First-principles data

Within r²SCAN, the θ-CuAl2 (101)[010] symmetric tilt grain boundary with Sn replacing Cu (solute coverage 1.08 atoms/nm²) (remark: a lower structure of the clean boundary exists) is found to have a minimum Sn–Cu separation of 2.59 Å, a minimum Sn–Al separation of 2.69 Å, a Sn solute Bader net charge of -1.01 e and a normal expansion relative to the clean grain boundary of 0.21 Å.